Calculated properties

1. rhombohedral STeW (space group R3m, No. 160), freestanding sheet, layer count 1: PET-MAD-S 1.6+D3(BJ) (machine-learned potential) cleavage energy 0.50 J/m2